At the r2SCAN+rVV10 level, vacancy-compensated Ti-doped Zn0.67Mg0.33O in the layered hexagonal phase, kept flat, with 4.17% Ti and 4.17% vacancies per cation site (stress-free, Zn28Mg16Ti2O48 SQS supercell, one configuration) (remark: not checked against measurements) shows a cell length a of 3.435 angstrom and a unit-cell dimension along the c axis of 4.344 angstrom. According to LDA, layered hexagonal (held flat) GaN with Mg on 16.7% of the cation sites and Si on 16.7% of the cation sites (clamped to the wurtzite phase's (0001) plane at -2% biaxial strain, one quasi-random Ga32Mg8Si8N48 cell) (remark: not checked against measurements) has a cell length a of 3.080 angstrom and a unit-cell dimension along the c axis of 5.227 angstrom. According to r2SCAN, Pca2₁ Hf0.5Zr0.5O2 with Al on 3.12% and P on 3.12% of the cation sites (stress-free, Hf15Zr15AlPO64 SQS supercell, one configuration) (remark: not checked against measurements) has a cell length a of 5.297 angstrom, a lattice constant b of 5.051 angstrom and a unit-cell dimension along the c axis of 5.068 angstrom. According to LDA, perovskite BaZrO3 with 2 Al for Zr and 1 O vacancy in 8 formula units (lowest arrangement found, stress-free, space group Amm2, pseudocubic axes a ≤ b ≤ c) (remark: not checked against measurements) has an a-axis length of 4.061 angstrom, a lattice parameter b of 4.061 angstrom, a length of lattice vector c of 4.130 angstrom, a Vf.u. of 68.12 Å3, an average inter-octahedral bond angle at the shared anions of 169.0 degrees and a largest deviation of α, β or γ from 90° of 0.1 degrees. At the PBEsol level, layered hexagonal ZnO doped with 25 cat% Cd, held flat (wz (0001) in-plane lattice, ε∥ = -3%, 1 SQS, Zn36Cd12O48) (remark: not checked against measurements) shows a cell length a of 3.221 angstrom and a unit-cell dimension along the c axis of 5.771 angstrom. According to r2SCAN+rVV10, the 8-formula-unit perovskite BaTiO3 cell containing 1 Sc and 1 Nb in place of Ti atoms (most favorable arrangement found, cell and ions relaxed, space group Cm (No. 8), referred to pseudo-cubic axes a ≤ b ≤ c) (remark: not checked against measurements) has an a-axis length of 4.020 angstrom, a lattice parameter b of 4.020 angstrom, a length of lattice vector c of 4.067 angstrom, a Vf.u. of 65.71 Å3, an average inter-octahedral bond angle at the shared anions of 173.4 degrees and a largest deviation of α, β or γ from 90° of 0.1 degrees. At the LDA level, perovskite KTaO3 with 2 K replaced by Na in a supercell of 8 formula units (one quasirandom cell at its zero-stress lattice parameters, P4/mmm space group, pseudocubic axes ordered a ≤ b ≤ c) (remark: not checked against measurements) shows an a-axis length of 3.948 angstrom, a lattice parameter b of 3.948 angstrom, a length of lattice vector c of 3.948 angstrom, a Vf.u. of 61.55 Å3 and an average inter-octahedral bond angle at the shared anions of 179.5 degrees. According to r2SCAN, rock salt AlN with Zn on 12.5% of the cation sites and Sn on 12.5% of the cation sites (stress-free, one quasi-random Al36Zn6Sn6N48 cell) (remark: not checked against measurements) has a cell length a of 4.161 angstrom. According to rev-vdW-DF2, WS2 in P63/mmc, #194 (polytype 2H) has a cell length a of 3.171 angstrom and a length of lattice vector c of 12.430 angstrom. According to PBEsol, rock salt Al0.75Sc0.25N with Zn on 4.17% of the cation sites and Si on 4.17% of the cation sites (stress-free, one quasi-random Al32Sc12Si2Zn2N48 cell) (remark: not checked against measurements) has a cell length a of 4.174 angstrom. According to r2SCAN+rVV10, Pca2₁ HfO2 with Y on 6.25% and V on 6.25% of the cation sites (stress-free, Hf28Y2V2O64 SQS supercell, one configuration) (remark: not checked against measurements) has a cell length a of 5.266 angstrom, a lattice constant b of 5.018 angstrom and a unit-cell dimension along the c axis of 5.058 angstrom. At the LDA level, Y-alloyed layered hexagonal AlN (buckling fixed at zero) with an overall Y cation fraction of 16.7% and doped and undoped layers alternating along the c axis (unstrained Al40Y8N48 supercell) (remark: not checked against measurements) shows a cell length a of 3.393 angstrom and a unit-cell dimension along the c axis of 4.315 angstrom. At the r2SCAN level, layered hexagonal (held flat) AlN with Be on 16.7% of the cation sites and Ti on 16.7% of the cation sites (stress-free, one quasi-random Al32Be8Ti8N48 cell) (remark: not checked against measurements) shows a cell length a of 3.263 angstrom and a unit-cell dimension along the c axis of 4.216 angstrom. According to LDA, layered hexagonal GaN alloyed with Li and Si (12.5% and 25% of the cation sublattice, respectively), flat layers imposed (stress-free, Ga30Si12Li6N48 SQS supercell, one configuration) (remark: not checked against measurements) has a cell length a of 3.269 angstrom and a unit-cell dimension along the c axis of 4.393 angstrom. According to r2SCAN, polar orthorhombic (Pca21) ZrO2 with Ho on 12.5% of the cation sites and compensating vacancies on 3.12% of the O sites (stress-free, Zr28Ho4O62 SQS supercell, one configuration) (remark: not checked against measurements; a more distorted form of the stress-free polar phase is lower) has a cell length a of 5.299 angstrom, a lattice constant b of 5.112 angstrom and a unit-cell dimension along the c axis of 5.165 angstrom. At the LDA level, the 8-formula-unit perovskite BaZrO3 cell containing 1 Zn and 2 Ta in place of Zr atoms (minimum-energy configuration among those sampled, fully optimized, P4/m symmetry, a ≤ b ≤ c in pseudocubic notation) (remark: not checked against measurements) shows an a-axis length of 4.104 angstrom, a lattice parameter b of 4.112 angstrom, a length of lattice vector c of 4.112 angstrom, a Vf.u. of 69.39 Å3 and an average inter-octahedral bond angle at the shared anions of 174.4 degrees. At the LDA level, rutile TiO2 with 1 Sc for Ti and 1 P for Ti in 16 formula units (lowest arrangement found, stress-free, space group Fmmm, the ideal rutile cell's axes a ≤ b) (remark: not checked against measurements) shows an a-axis length of 4.530 angstrom, a lattice parameter b of 4.530 angstrom, a length of lattice vector c of 2.919 angstrom, a Vf.u. of 29.95 Å3 and a largest deviation of α, β or γ from 90° of 0.1 degrees. At the RPBE level, NbAl3 in I4/mmm, #139 (D0₂₂ structure, isotropic pressure of 8 GPa) shows a cell length a of 3.802 angstrom and a length of lattice vector c of 8.501 angstrom. At the PBEsol level, wurtzite GaN with Li on 8.33% of the cation sites and Ti on 16.7% of the cation sites (stress-free, one quasi-random Ga36Ti8Li4N48 cell) (remark: not checked against measurements) shows a cell length a of 3.209 angstrom and a unit-cell dimension along the c axis of 5.156 angstrom. At the LDA level, Ba-doped Sr5Ti4O13 (Ruddlesden-Popper phase, 2 Sr replaced per 2 formula units) (lowest arrangement found, stress-free, space group Aea2, the ideal Ruddlesden-Popper cell's axes a ≤ b) (remark: not checked against measurements) shows an a-axis length of 3.873 angstrom, a lattice parameter b of 3.873 angstrom, a length of lattice vector c of 35.628 angstrom, a Vf.u. of 267.21 Å3 and an average inter-octahedral bond angle at the shared anions of 177.6 degrees. According to PBEsol, rock salt-type AlN:Fe (8.33% of cations) (stress-free, Al44Fe4N48 SQS supercell, one configuration) (remark: not checked against measurements; an electronic state is unsure) has a cell length a of 4.051 angstrom.